Calculated properties

Task: estimate the r2SCAN+rVV10 result for the (111̄) surface plane of BaAg₂GeSeS₃ in P1 (Ag termination above 2 S, from the bulk band edges).
Answer: conduction band minimum below the vacuum level 3.88 eV

Q: What does HSE06 give for the (101) surface plane of FeSeS in Pmn2₁ (S termination above Fe, from the bulk band edges)?
A: The conduction band minimum below the vacuum level is 3.82 eV.

Q: What does HSE06 give for the (111) surface plane of cesium 5-azidotetrazolate in P2₁2₁2₁ (a half layer of N termination above a half layer of N, CN (out of CN₂), CsN (out of CsN₂) and 2 N, from the bulk band edges)?
A: The conduction band minimum below the vacuum level is 2.09 eV.

Q: What does HSE06 give for the (101̄0) surface plane of ZnNiPdF₆ in P3̄1c (a half layer of Pd₂F₄ termination above ZnNiF₄, from the bulk band edges)?
A: The conduction band minimum below the vacuum level is 5.05 eV.

Q: What does HSE06 give for the (103) surface plane of scandium(III) sulfide in Fddd (Sc₂S₃ termination above Sc₂S₃, from the bulk band edges)?
A: The conduction band minimum below the vacuum level is 4.14 eV.

Task: estimate the HSE06 result for the (001) surface of MnGa2Se4 in I-4 (ending in half a plane of Ga over 2 Se, from the bulk band edges).
Answer: conduction band minimum below the vacuum level 3.55 eV

Q: What does HSE06 give for the (110) surface of Sr2CoSi2O7 in P-421m (ending in SiO over 2 O, from the bulk band edges)?
A: The conduction band minimum below the vacuum level is 1.50 eV.

Q: What does HSE06 give for the (010) surface plane of Ag₂HgSnTe₃S in Cm (Te termination above Ag, from the bulk band edges)?
A: The conduction band minimum below the vacuum level is 5.21 eV.

Q: What does r2SCAN give for the (100) surface plane of Gd₄Al₄O₁₁ in Pm (2 O termination above Gd₂Al₂, from the bulk band edges)?
A: The conduction band minimum below the vacuum level is 2.42 eV.

Q: What does HSE06 give for the (110) surface plane of CoCl₂·H₂O in Pna2₁ (Cl termination above H, from the bulk band edges)?
A: The conduction band minimum below the vacuum level is 3.93 eV.

Q: What does HSE06 give for the (001) surface plane of ordered Ga₀.₂₅Al₀.₇₅N in Pm (AlN termination above AlN and AlN, from the bulk band edges)?
A: The conduction band minimum below the vacuum level is 1.67 eV.

Task: estimate the HSE06 result for the (210) surface of CsSrF3 in Pm-3m (ending in half a plane of CsF over SrF2, from the bulk band edges).
Answer: conduction band minimum below the vacuum level -0.46 eV

Q: What does r2SCAN+rVV10 give for the (101̄0) surface plane of hexagonal sodium bismuthide in P6₃/mmc (a half layer of Na termination above Na₂Bi, from the bulk band edges)?
A: The conduction band minimum below the vacuum level is 2.61 eV.

Q: What does r2SCAN give for the (112̄0) surface plane of Sr₄PdO₆ in R3̄c (2 Sr termination above 2 O, from the bulk band edges)?
A: The conduction band minimum below the vacuum level is 1.62 eV.

Q: What does r2SCAN give for the (011̄2) surface plane of ordered Ga₀.₅Al₀.₅F₃ in R3̄ (F termination above 2 F, from the bulk band edges)?
A: The conduction band minimum below the vacuum level is 4.79 eV.

Q: What does r2SCAN give for the (101) surface plane of HfTi₂Pt₄Sb₄ in I4̄2m (Sb termination above Pt, from the bulk band edges)?
A: The conduction band minimum below the vacuum level is 4.01 eV.

Q: What does HSE06 give for the (001) surface plane of ordered ZnGe₀.₅Si₀.₅P₂ in I4̄ (a half layer of ZnGe termination above 2 P, from the bulk band edges)?
A: The conduction band minimum below the vacuum level is 2.99 eV.

Q: What does r2SCAN give for the (101̄1) surface plane of 9R-barium ruthenate (a half layer of BaO termination above Ba, from the bulk band edges)?
A: The conduction band minimum below the vacuum level is 2.56 eV.

Task: estimate the HSE06 result for the (010) surface plane of La₂ScAlS₆ in P2₁/c (S termination above S and La, from the bulk band edges).
Answer: conduction band minimum below the vacuum level 3.85 eV

Task: estimate the HSE06 result for the (001) surface plane of Sr₂NbO₃N in Cmcm (a half layer of ON termination above Sr₂NbO₂, from the bulk band edges).
Answer: conduction band minimum below the vacuum level 3.83 eV

Q: What does HSE06 give for the (010) surface plane of C₄H₁₄MnN₈O₆ in P1̄ (O (out of HO) termination above H (out of HO) and H, from the bulk band edges)?
A: The conduction band minimum below the vacuum level is 4.65 eV.

Q: What does HSE06 give for the (311) surface plane of Ba₂BiScO₆ in Fm3̄m (a half layer of Bi termination above BaO₃, from the bulk band edges)?
A: The conduction band minimum below the vacuum level is 2.48 eV.

Q: What does r2SCAN give for the (001) surface plane of ordered ZnSn₀.₅Ge₀.₅P₂ in I4̄ (a half layer of P termination above ZnSn, from the bulk band edges)?
A: The conduction band minimum below the vacuum level is 4.01 eV.

Task: estimate the r2SCAN+rVV10 result for the (111̄) surface plane of UH₈C₁₄O₆ in C2/m (H (out of H₂C₂) termination above O, H, C, HC₂ (out of H₂C₂) and C, from the bulk band edges).
Answer: conduction band minimum below the vacuum level 5.14 eV

Task: estimate the r2SCAN result for the (001) surface plane of HfTeO₅ in C2/c (a half layer of Te termination above O, from the bulk band edges).
Answer: conduction band minimum below the vacuum level 4.35 eV

Task: estimate the r2SCAN+U result for the (001) surface plane of InMoO₄ in P2₁/c (O termination above O and Mo, from the bulk band edges).
Answer: conduction band minimum below the vacuum level 5.12 eV

Task: estimate the r2SCAN result for the (110) surface plane of palladium diphosphide in C2/c (Pd termination above P, from the bulk band edges).
Answer: conduction band minimum below the vacuum level 4.01 eV

Q: What does HSE06 give for the (001) surface of Cu2MgSiS4 in I-42m (ending in half a plane of Cu over 2 S, from the bulk band edges)?
A: The conduction band minimum below the vacuum level is 2.65 eV.

Task: estimate the r2SCAN result for the (001) surface plane of rubidium indium pyrophosphate in P2₁/c (a half layer of O termination above O, from the bulk band edges).
Answer: conduction band minimum below the vacuum level 2.75 eV

Q: What does r2SCAN+rVV10 give for the (011) surface plane of CBTSe in Ama2 (Se termination above Ba₂Se₂, from the bulk band edges)?
A: The conduction band minimum below the vacuum level is 3.46 eV.

Task: estimate the HSE06 result for the (101̄1) surface plane of rhodium trifluoride in R3̄c (a half layer of Rh termination above F, from the bulk band edges).
Answer: conduction band minimum below the vacuum level 4.50 eV

Q: What does HSE06 give for the (110) surface plane of half-Heusler titanium cobalt antimonide (TiCoSb termination above TiCoSb, from the bulk band edges)?
A: The conduction band minimum below the vacuum level is 3.29 eV.